Calculated properties

[r2SCAN+rVV10] clean Si(111)-2×2 with adatoms, neutral Te atom on Si's site, 1.54 nm² cell (remark: includes a rearrangement of the surface): mean length of the Te atom's bonds to the host (in an adatom's place) = 2.85 Å, mean length of the Te atom's bonds to the host (in the top atomic layer (a site that bears an adatom)) = 2.79 Å, mean nearest-neighbour Te–host distance at a threefold site of the top atomic layer = 2.59 Å, mean distance from Te in the second atomic layer to its bonded host neighbours = 2.67 Å, average bond length between Te in the third atomic layer and its host neighbors = 2.68 Å, d_avg of the Te–host bonds with Te in atomic layer 6 = 2.71 Å